| formula | space group | theory | result |
|---|---|---|---|
| CaSnS₂ | P2₁/c | r²SCAN | mean Ca Bader volume 14.1 Å3; mean Sn Bader volume 22.9 Å3; mean S Bader volume 30.0 Å3 |
| Sr2Al2SiO7 | P21 | r²SCAN | mean Sr Bader volume 16.9 Å3; mean Al Bader volume 3.5 Å3; mean Si Bader volume 2.8 Å3; mean O Bader volume 16.9 Å3 |
| CaPt₃Si₂ | C2/m | r²SCAN | mean Ca Bader volume 13.2 Å3; mean Pt Bader volume 22.7 Å3; mean Si Bader volume 11.5 Å3 |
| V6BP2 | P-62m | r²SCAN | mean V Bader volume 10.1 Å3; mean B Bader volume 11.2 Å3; mean P Bader volume 17.3 Å3 |